{"compound": "F-terminated α-cristobalite SiO₂(101) (4.9 F/nm²)", "system": "C atom (bonded to 3 H and Al; one of 2 alike) of intact adsorbed AlMe2Cl, coverage 0.61 × 10¹⁴ cm⁻²", "method": "HSE06 ΔSCF on r2SCAN+rVV10 geometries", "remark": "not checked against measurements", "C 1s XPS chemical shift vs. gas-phase Al(CH3)2Cl (its C bonded to 3 H and Al) [eV]": -0.81}